DFT results

We ran r²SCAN on tetragonal La₂RhAl₄Ge₂ (I4/mmm, no. 139) and found that its DOS near EF (about ±0.2 eV) is 0.427 states/eV per atom.
When cubic DyCu₂Pb (Fm3̄m, no. 225) is calculated with PBEsol, the E_form is -0.2 eV atom⁻¹.